{"compound": "CdClIO2PbSr", "space_group": "Cm", "system": "keeping the CaPbCdO2ICl lattice", "method": "RS-DDH", "computed direct gap Eg,dir [eV]": 4.532}
{"compound": "BrOY", "space_group": "R-3m", "method": "r2SCAN+D3(BJ)", "V/N [Å3/atom]": 20.8}
{"compound": "Hf2SSe5Zr", "space_group": "Cm", "system": "under biaxial strain of +2% in the (001) plane", "method": "rVV10", "remark": "without LO-TO splitting", "highest-frequency Γ mode without LO–TO splitting [cm⁻¹]": 268}
{"compound": "Al2In4N3P3", "space_group": "C222", "method": "MACE-MPA-0 (machine-learned potential)", "Debye temperature from elastic wave velocities [K]": 330.8}
{"compound": "AuPSr2", "space_group": "R-3m", "method": "rMS-RPBEl", "energy relative to the Fm-3m phase [meV atom⁻¹]": -13.62}
{"compound": "NbO4P", "space_group": "I4_1/a", "method": "SevenNet-0 (machine-learned potential)", "formation enthalpy [eV/atom]": -2.05}
{"compound": "ordered Ga2Te2.5Se0.5", "space_group": "Cm", "method": "LDA", "remark": "doubtful: the cell and its end members may not have kept one structure", "mixing energy relative to Ga2Se3 and Ga2Te3 in the C2/m structure [meV atom⁻¹]": 15.08}
{"compound": "Cu2HgSeSiTe3", "space_group": "Cm", "system": "-2.4% strain applied along the [100] axis", "method": "r2SCAN", "remark": "without LO-TO splitting", "highest-frequency Γ mode without LO–TO splitting [cm⁻¹]": 374}
{"compound": "Al3Ga2Sb2As3", "space_group": "Cm", "method": "PBEsol", "computed band-gap energy [eV]": 0.82}
{"compound": "ordered MgSn0.5Si0.5N2", "space_group": "I-42m", "method": "PET-OMat-S+D3(BJ) (machine-learned potential)", "remark": "without LO-TO splitting", "highest-frequency Γ mode without LO–TO splitting [cm⁻¹]": 780}
{"compound": "Al2As3Ga3N2", "space_group": "R3m", "system": "keeping the Ga3Al2N2P3 lattice", "method": "HSE06", "DOS near EF (about ±0.2 eV) [states/eV per atom]": 0.054}
{"compound": "ClHN2Sr4", "space_group": "R-3m", "method": "PET-MAD-S 1.6 (machine-learned potential)", "B0 [GPa]": 46}